Calculated properties

[PBE0-D3(BJ)//ωB97X-D3(BJ)] ion-pair process e⁻ + Ni(CO)2(PH3) → [Ni(CO)2]⁻ + [PH3]⁺ + e⁻ (gas phase) (remark: not checked against measurements; the double hybrid and the other functionals disagree): thermochemical threshold at 0 K = 10.23 eV
[PBE0-D3(BJ)//ωB97X-D3(BJ)] H atom elimination from CH3I upon gas-phase electron capture to leave the CH2I⁻ anion (remark: not checked against measurements): thermochemical threshold at 0 K = 3.17 eV
[B2GP-PLYP-D3(BJ)//ωB97X-D3(BJ)] the gas-phase dissociative electron attachment e⁻ + WCp(CO)2 → W(CO)2 + Cp⁻ (remark: not checked against measurements; a ground state's spin is unsure): thermochemical threshold at 0 K = 3.11 eV
[CCSD(T)//ωB97X-D3(BJ)] the gas-phase dissociative electron attachment e⁻ + OsBr2 → OsBr + Br⁻ (remark: not checked against measurements; includes a large, rough spin-orbit shift): thermochemical threshold at 0 K = 0.30 eV
[B2GP-PLYP-D3(BJ)//ωB97X-D3(BJ)] gas-phase dissociative electron attachment e⁻ + TiF3(NMe2) → TiF2(NMe2) + F⁻ (remark: not checked against measurements): thermochemical threshold at 0 K = 2.54 eV
[PBE0-D3(BJ)//ωB97X-D3(BJ)] loss of H⁻ from NH2F on gas-phase electron attachment to leave neutral NHF (remark: not checked against measurements): thermochemical threshold at 0 K = 3.07 eV
[ωB97M-V//ωB97X-D3(BJ)] gas-phase dissociative electron attachment e⁻ + Ge(O)Me2 → Ge(O)Me⁻ + CH3 (remark: not checked against measurements): thermochemical threshold at 0 K = 0.77 eV
[r2SCAN-D4//ωB97X-D3(BJ)] gas-phase ion-pair formation e⁻ + BH(OEt) → BH⁻ + OEt⁺ (rearranged) + e⁻ (remark: not checked against measurements): thermochemical threshold at 0 K = 11.28 eV
[ωB97M-V//ωB97X-D3(BJ)] production of NCO⁻ plus AlH by dissociative attachment of a free electron to vapor-phase AlH(NCO) (remark: not checked against measurements): thermochemical threshold at 0 K = 0.16 eV
[PBE0-D3(BJ)//ωB97X-D3(BJ)] gas-phase dissociative electron attachment e⁻ + ZnCl(OtBu) → Zn(OtBu)⁻ + Cl (remark: not checked against measurements): thermochemical threshold at 0 K = 2.82 eV
[B2GP-PLYP-D3(BJ)//ωB97X-D3(BJ)] S atom elimination from ZrS2 upon gas-phase electron capture to leave the ZrS⁻ anion (remark: not checked against measurements; spin-contaminated): thermochemical threshold at 0 K = 3.88 eV
[B2GP-PLYP-D3(BJ)//ωB97X-D3(BJ)] H atom elimination from CaH2 upon gas-phase electron capture to leave the CaH⁻ anion (remark: not checked against measurements): thermochemical threshold at 0 K = 1.63 eV
[B2GP-PLYP-D3(BJ)//ωB97X-D3(BJ)] Br atom elimination from NbO2Br upon gas-phase electron capture to leave the NbO2⁻ anion (remark: not checked against measurements): thermochemical threshold at 0 K = 2.53 eV
[ωB97M-V//ωB97X-D3(BJ)] gas-phase dissociative ionization e⁻ + TaO(OMe) → TaO + OCH3⁺ (rearranged) + 2 e⁻ (remark: not checked against measurements; spin-contaminated): thermochemical threshold at 0 K = 11.72 eV
[ωB97M-V//ωB97X-D3(BJ)] dissociative ionization of gaseous Ru(OAc)2 to Ru(OAc)⁺ + OAc + 2e⁻ by electron impact (remark: not checked against measurements): thermochemical threshold at 0 K = 11.94 eV
[B2GP-PLYP-D3(BJ)//ωB97X-D3(BJ)] gas-phase ion-pair formation e⁻ + SnMe3(vinyl) → SnMe3⁺ + C2H3⁻ + e⁻ (remark: not checked against measurements): thermochemical threshold at 0 K = 9.01 eV